First-principles data

When aqueous Si-N acid hydrolysis of Si(NHSiH3)(NH2)2-NH2 (SiN cluster model) with H3O⁺ (3 further explicit waters, etchant at 1 mol/L, an alternative to the lowest path found, associative path) is calculated with PBE0-D3(BJ)/SMD//B3LYP-D4 (remark: this method missed its lab check; ωB97M-V's Si-N barriers are far below those from measured etch rates), the maximum Gibbs energy rise from the reactants or any minimum to a later transition state at 25 °C is 32.2 kJ mol⁻¹.
When Si-terminated fluorite CoSi2(210) with a flat, clean surface (primitive surface cell) is calculated with LAK + Boltzmann transport (remark: the same calculation in r2SCAN missed its lab check on pure metals), the surface diffuseness 1 − p (0 = fully specular) is 0.793, the resistivity increase due to surface scattering times film thickness, per surface, for thick films, averaged over the direction of current flow is 13.65 μΩ cm nm, the one surface's contribution to (ρ − ρ_0)d in a thick film with current along [001] is 10.40 μΩ cm nm, the one surface's contribution to (ρ − ρ_0)d in a thick film with current along [1-20] is 16.92 μΩ cm nm, the 1 - p, unrelaxed (0 for a specular surface) is 0.769 and the thickness-normalized surface resistivity contribution, Δρ·t per surface, thick film, hypothetical perfectly diffuse surface is 17.20 μΩ cm nm.
When a Cr substitutional on Ga in zinc indium gallium oxide (ZnInGaO4) (space group R3m) is calculated with HSE06 hybrid DFT (remark: this method missed its lab check), the lowest stable charge state q is 0.00 e.
When the gas-phase dissociative ionization e⁻ + EtPO3H2 → CH3CH2P(O)OH + OH⁺ + 2 e⁻ (parent molecule: ethylphosphonic acid) is calculated with CCSD(T)//ωB97X-D3(BJ) (remark: not checked against measurements), the E_th (thermochemical, 0 K) is 18.07 eV.
When the gas-phase reaction Ga(OiPr) → Ga + OiPr is calculated with a collision-limit estimate on r2SCAN-D4//PBE0-D3(BJ) (remark: not checked against measurements), the upper limit of log10 k∞ (k∞ in s⁻¹) at 200 °C is -27.0, the upper limit of log10 k∞ (k∞ in s⁻¹) at 300 °C is -19.4 and the upper limit of log10 k∞ (k∞ in s⁻¹) at 400 °C is -14.1.
We ran r2SCAN meta-GGA on an O atom (bonded to 1 In and 2 Ga; 3.47 Å from the defect) at an O vacancy (charge +2; the missing O was bonded to 1 In, 1 Ga and 1 Zn; nearest metals Zn at 2.1 Å, Ga at 2.7 Å, In at 2.9 Å, Zn at 3.4 Å and Ga at 3.5 Å) in non-crystalline In–Ga–Zn oxide with [In]:[Ga]:[Zn] = 1:2:1 (remark: not checked against measurements; a learned potential made the glass; includes a lasting rearrangement of the glass; without the cell's charged background, about 0.2 eV higher per unit of positive charge; with the core hole its sign may differ) and found that its initial-state O 1s core-level binding energy shift relative to the O average in the defect-free film is 0.05 eV and its initial-state O 1s core-level binding energy shift relative to the same atom in the defect-free structure is 0.11 eV.
We ran HSE06 ΔSCF on r2SCAN+rVV10 geometries on a Cl atom (bonded to Hf; one of 4 alike) of intact adsorbed HfCl4 on amorphous Al2O3 with a surface fluorine density of 7.2 nm⁻² (coverage 0.90 per nm²) (remark: its lab check passed, but had no case like this; one small patch, and a learned potential made the glass; the surface is metastable, as it has a lower form; at best metastable, as a reacted form is lower) and found that its Cl 2p3/2 BE (vs. E_vac of the adsorbate-free surface, one-point calibration to experiment) is 204.60 eV.
When a ferroelectric o-phase (Pca21) Hf0.5Zr0.5O2 (001) layer between two grounded W (110) contacts (8 cation planes thick, ordered alloy, bcc W strained to fit the film, abrupt single-domain model, polarization counted from cubic fluorite, with 1/2 F added for each outermost cation at its top interface, polarized away from the top interface) is calculated with PBEsol with a finer k-mesh on r2SCAN+rVV10 geometries (remark: not checked against measurements; includes any change in the interface's reconstruction), the energy change from the stoichiometric interface (relative to F2 at 0 K, uncorrected) is -3.62 eV per F added.
We ran RPBE on r2SCAN geometries on dissolved Co in NiSi (space group Pnma) (rich limits set by the pure elements or spontaneous vacancies, ignoring other compounds) (remark: not checked against measurements) and found that its Q_int (equilibrium, Ni-rich, from the most stable site) is 2.91 eV and its Q_int (equilibrium, Si-rich, from the most stable site) is 3.83 eV.
When a Zn atom (with a share of the trapped electrons; neighbours O at 1.93, 2.01 and 2.22 Å; nearest metal Ga at 2.37 Å; 4.56 Å from the defect) at an O vacancy holding one H (charge -1; as H on metal; the missing O was bonded to 3 In and 1 Ga; nearest metals In at 1.8 Å, In at 2.4 Å, Ga at 2.6 Å, In at 3.5 Å and In at 3.6 Å) in amorphous In-Ga-Zn oxide (In:Ga:Zn = 2:1:1) is calculated with r2SCAN meta-GGA (remark: a learned potential made the glass; it may ionize in a larger cell; metals trap two of the electrons, and in HSE06 such forms are almost never as stable as charge +1; includes a lasting rearrangement of the glass), the n_s(defect) − n_s(no defect) within the same atom's sphere is 0.10.
We ran r2SCAN + transition-state theory on H interstitial in amorphous Ga-Zn-O (Ga:Zn = 5:1) (174-atom sample no. 7) (remark: a learned potential made the glass; not checked against measurements) and found that its H/D isotope effect on diffusivity (D_H/D_D) at 100 °C is 2.1, its H/D isotope effect on diffusivity (D_H/D_D) at 200 °C is 1.8, its H/D isotope effect on diffusivity (D_H/D_D) at 300 °C is 1.7 and its H/D isotope effect on diffusivity (D_H/D_D) at 400 °C is 1.6.
We ran r2SCAN meta-GGA on Mn impurity at the bcc Mo Σ9 (114)[1-10] symmetric tilt GB (1.19 solute atoms per nm²) (remark: this method missed its lab check) and found that its most negative segregation energy among the sites, from the most stable site in bulk Mo (negative = attractive) is -0.61 eV.
When an O vacancy near the interface of amorphous Al2O3 on bixbyite In2O3(001) (4.7 Å into the bixbyite In2O3 from interface 1) is calculated with r2SCAN meta-GGA (remark: one site in one model; shallow levels aren't counted), the charge state stable throughout the bixbyite In2O3 bandgap is 2 e.
When the removal of one surface atom as SiBr2(g) on initially clean Si(100)-p(2×2) with buckled dimers after adsorption of 1.7 HBr molecules per nm² (1.18 nm² cell) is calculated with RPBE//r2SCAN+rVV10 (remark: not checked against measurements; an upper bound), the lowest removal energy found among the sites, with any ligands supplied by the surface is 4.55 eV.
When Si/Ti-terminated Ti5Si3(0001) with one Ti atom 5.1 Å below the surface replaced by I (I relaxes off the site) is calculated with r2SCAN+rVV10 on rescaled rev-vdW-DF2 geometries (remark: the same calculation in rev-vdW-DF2 missed its lab check on pure metals; the slab may have a lower magnetic state; a whole plane shifted sideways, so it may depend on the slab's size), the E_f(I_Ti) vs. HI(g) − 0.5 H2(g) and solid Ti is 3.85 eV.
We ran r2SCAN+rVV10 on GeCl4 adsorbed on the α-cristobalite SiO2 (101) surface (4.9 single silanols nm⁻²) (coverage 0.61 per nm², intact) and found that its distortion energy of the surface on adsorption is 0.00 eV, its adsorbate deformation energy is 0.00 eV, its interaction energy of adsorbate and substrate frozen in their adsorbed geometries is -0.44 eV, its nonlocal correlation contribution to the adsorption energy (dispersion) is -0.28 eV, its ΔZPVE upon adsorption is 0.01 eV and its ω_max of the adsorbate (harmonic) is 449 cm⁻¹.
We ran B2GP-PLYP-D3(BJ)//ωB97X-D3(BJ) on the gas-phase ion-pair formation e⁻ + GeH2(OMe)2 → GeH(OMe)2⁺ + H⁻ + e⁻ (remark: not checked against measurements) and found that its E_th (thermochemical, 0 K) is 9.89 eV.
When a near-interface Si dangling bond with two Si and one O back-bonds at SiO2 on Si-strained Si0.75Ge0.25(001) (0.7 Å into the Si0.75Ge0.25 from interface 2, total charge 0, reaction: Si• + H2O → Si-OH + H) is calculated with r2SCAN+rVV10 (remark: one path at one site in one model; the released atom ends up bonded, not free; not checked against measurements), the forward barrier height is 0.08 eV, the activation energy of the reverse reaction is 1.17 eV and the reaction energy ΔE_r (E_FS − E_IS) is -1.09 eV.
We ran r2SCAN+rVV10 on a free-standing (-111) film of 3 cation layers cut from monoclinic (P21/c) ZrO2 (with 4 H2O taken up on each face per 44 Å² cell) (remark: not checked against measurements) and found that its surface stress f along the 6.76 Å cell axis (f > 0 for tension) is 1.32 N/m, its surface stress perpendicular to the 6.76 Å cell edge (tensile positive) is 1.60 N/m and its absolute off-diagonal component of the surface stress tensor, with one axis along the 6.76 Å cell edge is 0.02 N/m.
When the dissociative attachment process e + OAc → O⁻ + CH3CO in the gas phase (parent molecule: the neutral radical of the acetato ligand) is calculated with B2GP-PLYP-D3(BJ)//ωB97X-D3(BJ) (remark: not checked against measurements), the E_th (thermochemical, 0 K) is 2.94 eV.
We ran PBE0-D3(BJ) on r2SCAN+rVV10 geometries on the reaction Si-C + H2O → Si-OH + H-C of one molecule with one Si-C bond in hydrogenated amorphous silicon carbide (SiC:H) with 42% H (modelled as Si40C44H60) (at one 1.91 Å bond picked for a low product, with the attacked Si bonded to 1 H and 3 C, and the leaving C to 1 H and 3 Si at angles of 101°, 103° and 131° to the bond) (remark: the same calculation in r2SCAN+rVV10 missed its lab check on reaction energies; the glass is a bond-switching model) and found that its Δ_rE relative to the infinitely separated molecule and glass, negative if exoergic is -1.56 eV.
When gaseous TiCl3Br (name: bromotrichlorotitanium) is calculated with r2SCAN-D4//ωB97X-D3(BJ), the vertical ionization potential is 10.74 eV.
We ran DFT (PBEsol) on a 180° domain wall of (010) orientation in HfO2 in its polar orthorhombic Pca2_1 structure (with the tetragonal pattern reversed and the polar layers in register, which is locally Pbca, at +1% biaxial strain across the polar axis) (remark: not checked against measurements) and found that its domain wall formation energy (DWE) is -11.7 mJ/m², its barrier for the whole domain wall to move one step, with oxygen crossing the cation plane is 238.0 mJ/m² and its polarization jump across the wall, with O passing through the cation plane is 137.5 μC cm⁻².
When Ta in an interstitial position in α-Si3N4 is calculated with r2SCAN with HSE06 band edges (remark: a lower state may be missing; spin-orbit coupling matters here, and is left out; less sure for a partly filled d or f shell; the carriers may be the host's own; a charge may not be stable; the host's gap may be too narrow), the triple acceptor level (-2/-3) above E_v is 5.65 eV and the triple acceptor level (-2/-3) below E_c is 0.49 eV.